DFT results

crystal	symmetry	system	method	remark	result
BiSc₂Ba₃O₉	P-3m1	neutral C interstitial defect, 30-atom simulation cell	DFT (PBEsol)	-	largest shift of a host atom 1.635 Å
Ir₃HfY₂	P4/mmm	Ag atom occupying an Ir lattice site (12-fold site), 1 out of 27	PET-OMat-S (machine-learned potential)	-	substitution energy 0.9 eV
Ru₂B₃	P6₃/mmc	Al atom occupying a B lattice site (6-fold site), 1 out of 24	SCAN+rVV10	-	density of states within about 0.4 eV of the Fermi level 0.220 states/eV per atom
CsI₂	C2/m	-	PET-OMAD-S (machine-learned potential)	-	formation energy -1.2 eV/atom
Ga₆In₂Se₇S	P3m1	As atom occupying a Se lattice site (site 3 of 7), 1 out of 21	r2SCAN+D3(BJ)	-	lattice constant a 3.809 Å; lattice constant c 32.11 Å; mean distance from the doped site to its 3 nearest neighbours 2.405 Å; change in volume per atom -0.669 %
MnTiHfBa₃O₉	P3m1	-	LDA+U	-	magnetic moment 0.2 μB/atom
NiPdV₂	Cmmm	-	MACE-MPA-0 (machine-learned potential)	-	elastic constant C44 111.7 GPa; Poisson's ratio (Hill average) 0.302; longitudinal speed of sound in a polycrystal 6.008 km/s; transverse speed of sound in a polycrystal 3.200 km/s; elastic Debye temperature 451.2 K
NiZrP2	P4/nmm	-	DFT (PBEsol)	-	density of states within about 0.4 eV of the Fermi level 0.496 states/eV per atom
Mg3Zr4	P63/m	(0001) surface, 12.4 Å film	DFT (PBEsol)	-	density of states within about 0.2 eV of the Fermi level 1.054 states/eV per atom
Al₄Ni₇CuTi₄	P-43m	-	DFT (r2SCAN)	-	volume 13 Å³/atom
Al₃Cu₂Ca	P6/mmm	-	DFT (PBEsol)	doubtful	density of states within about 0.4 eV of the Fermi level 0.308 states/eV per atom
ZrPt2Se4Te2	Cm	sheet, 2 layers	DFT (LDA)	-	density of states within about 0.2 eV of the Fermi level 0.210 states/eV per atom
Zn₂SrCs₂S₄	C2/m	(110)-oriented surface, 11.8 Å thin film	HISS	-	ionization potential 5.9 eV
Pd₃Sc₃Mg₂	P6₃/mcm	neutral Pd-on-Mg antisite, 32-atom simulation cell	r2SCAN+SOC	-	density of states within about 0.4 eV of the Fermi level 0.716 states/eV per atom
Sn₂TaHfS₈	C2/m	In atom occupying a Sn lattice site, 1 out of 4	rVV10	-	density of states within about 0.4 eV of the Fermi level 0.369 states/eV per atom
Sc₂YS₃	P-3m1	(11-20)-oriented surface, 3.7 Å thin film	SOGGA	-	density of states within about 0.2 eV of the Fermi level 1.069 states/eV per atom
Pd₃Te₄	Fd-3m	-	DFT (LDA)	-	formation energy -0.3 eV/atom
Au₃Pt	R-3m	-	DFT (r2SCAN)	-	formation energy 0.0 eV/atom
AgBSe₂	P-1	2D sheet, 1-layer	r2SCAN+D3(BJ)	-	formation energy 0.0 eV/atom
orthorhombic platinum monosilicide	Pnma	Ag atom occupying a Pt lattice site, 1 out of 16	DFT (LDA)	-	density of states within about 0.4 eV of the Fermi level 0.270 states/eV per atom
InAu₂PdCo	P3m1	neutral In-on-Au antisite (11-fold site), 30-atom host supercell, chemical potentials taken from the elemental phases	vdW-DF-C09	doubtful: it includes the strain energy of another functional's geometry	formation energy -0.1 eV
Sr5Se4Te	I4/m	(100) surface, 14.9 Å film	hybrid DFT (HSE06)	-	mean distance to the nearest neighbour 3.069 Å; distance between the film's outermost nuclei 13.99 Å; shortest distance between two atoms 2.963 Å
Al₅GaLa₂	Amm2	Cd atom occupying a Ga lattice site, 1 out of 4	DFT (r2SCAN)	-	substitution energy 0.8 eV
stannite HgCu₂GeTe₄	-	-	hybrid DFT (HSE06)	-	theoretical widest gap near the Fermi level 0.383 eV; theoretical gap between filled and empty levels 0.383 eV